Compound & System & Theory & Remark & Fermi level below the valence band edge (undoped host with as many holes in jellium) [eV] \\
\hline
Sb-site-doped GaSb (F-43m) with 5.5×10²⁰ Ge atoms per cm³ (3.12% of that sublattice) & regular array of uncharged dopant atoms, r2SCAN+rVV10-optimized cell of the undoped host, spin-orbit effects omitted & LAK on r2SCAN geometries & not checked against measurements & 0.254 \\